First-principles data

According to r2SCAN, Si: silicon with 2 C and 1 H added, and 2 Si removed, in charge state +1, structure b93ee3 has an energy relative to the initial configuration of -0.27 eV.